First-principles data

Compound & Symmetry & System & Theory & Remark & Result \\
\hline
Mo atom dissolved interstitially in amorphous Ge2As3Se5 & - & averaged over the lowest-energy site in each cell & DFT-r2SCAN & not checked against measurements; a learned potential made the glass; the guest binds to a flaw of the glass in some cells; charge or spin leaves the guest in some cells; inside a band & trap level Et − Ev (+4/+3) -0.67 eV \\
isolated Sn adatom on the clean, W-terminated WC(0001) surface & - & - & rev-vdW-DF2 & the same calculation in r2SCAN+rVV10 missed its lab check on metal adatoms & E_ads (vs. isolated atom, negative = bound) -4.069 eV \\
Ge vacancy near the interface of pseudomorphic Si on Si0.75Ge0.25(001) & - & in the Si0.75Ge0.25, 7.5 Å away from interface 1, site bonded to 2 germanium and 2 silicon atoms & DFT-r2SCAN & one site in one model; a nearby site is lower; a lower state of another sort isn't counted; includes a wider rearrangement of the stack; the same calculation in HSE06 missed its lab check & effective correlation energy U_eff at charge state -1 0.24 eV \\
adsorbate-free β-Ga2O3(010) & - & Hf atom (bonded to 4 Cl, and to 2 O of the surface) of intact adsorbed HfCl4, adsorbate coverage of 0.73 per nm² & HSE06 ΔSCF on r2SCAN+rVV10 geometries & not checked against measurements; the surface is metastable, as it has a lower form; at best metastable, as a reacted form is lower; a bond of the surface opens; less sure for a transition metal in a compound & Hf 4f7/2 CLS relative to Hf coordinated to 4 Cl in an isolated HfCl4 molecule -1.16 eV \\
hexagonal La2O3 & P-3m1 & N on O's site, net spin 0 μB at charge +7 and 1 μB at charge +6, in a metastable form at charge +6 & HISS & it has rearranged away from the named sites; one charge is never the lowest (negative U); an unsure charge correction; the host also self-traps holes; such barriers missed their lab check, and real ones can be far lower & hole capture barrier from Marcus theory (initial charge state +6) 1.83 eV \\
oxygen vacancy with an added nitrogen atom near the interface of orthorhombic Hf0.5Zr0.5O2(100) deposited on amorphous Al2O3 & - & 0.7 Å into the a-Al2O3 from interface 1 & TASK & one site in one model; one charge is only metastable; the glass itself may hold the carrier; the passivant doesn't stay bonded at the defect; the same calculation in HSE06 missed its lab check & defect charge transition energy (+4/+3) above the valence band edge of orthorhombic Hf0.5Zr0.5O2 0.42 eV \\
amorphous In-Ga-Zn-O (In:Ga:Zn = 5:1:6) & - & Ga atom (neighbours O at 1.85, 1.86 and 1.93 Å; H at 1.58 Å; nearest metal In at 3.05 Å; 1.58 Å from the defect) at an O vacancy holding one H (charge +1; as H on metal; the missing O was bonded to 2 In and 1 Ga; nearest metals Ga at 1.8 Å, In at 2.5 Å, In at 2.5 Å, Zn at 3.2 Å and In at 3.6 Å) & HSE06 ΔSCF on r2SCAN geometries & not checked against measurements; a learned potential made the glass; without the cell's charged background, about 0.2 eV higher per unit of positive charge & Ga 2p core-level shift (CLS) from the mean Ga binding energy in the pristine film 0.11 eV \\
a-In-W-O (In:W = 5:1) containing an H_i defect & - & Fermi energy at EC, chemical potential set by ½H2 & DD-PBE0 & a learned potential made the glass; not checked against measurements; single trapped electrons weren't searched, and may be lower in hybrids & SD of E_form over sites (charge state +1) 0.24 eV; SD of E_form over sites (charge state -1) 0.31 eV; standard deviation σ of the site-resolved formation energies at charge -1 (hydridic H only at charge -1) 0.29 eV \\
monoclinic hafnia & - & H_i–Ti_Hf pair, μ_tot(q = -1) = 0 μB, μ_tot(q = -2) = 1 μB, q = -2 in a metastable atomic configuration & DFT-HSE06 & one charge is never the lowest (negative U); the pair isn't bound at some charges; the host also self-traps holes; such values missed their lab check & emission FWHM at 0 K for hole capture in charge state -2 0.52 eV \\
SiHCl3(a) → SiCl3(a) + H(a) on Si-terminated Mo3Si(110) predosed to a coverage of 8.9 Cl atoms/nm² & - & A = 1.35 nm² & RPBE//rev-vdW-DF2 & the layer rearranges into a higher form than its reference, and a lower one may exist; DFT didn't follow the whole path & ETS − E(gas-phase reactant) 4.43 eV \\
an extra H atom in amorphous Ta50C25N25 & - & mean over cells, most stable site half filled in equilibrium with ideal H2 gas & PBEsol on rescaled r2SCAN geometries & not checked against measurements; a cell of the glass isn't fully settled; a learned potential made the glass & base-10 logarithm of the gas pressure in bar at 25 °C -12.1; base-10 logarithm of the gas pressure in bar at 100 °C -8.3; base-10 logarithm of the gas pressure in bar at 400 °C -1.5 \\
Rh(C5H7O2)3 adsorbed on Al/Rh-terminated RhAl(110) & - & acac: acetylacetonate & detailed balance with unit sticking on r2SCAN+rVV10//rev-vdW-DF2 & the same calculation in rev-vdW-DF2 missed its lab check on binding energies & log10 of the thermal desorption rate constant k_des in s⁻¹ at 200 °C 0.5; log10 of the thermal desorption rate constant k_des in s⁻¹ at 300 °C 4.4; log10 of the thermal desorption rate constant k_des in s⁻¹ at 400 °C 7.1 \\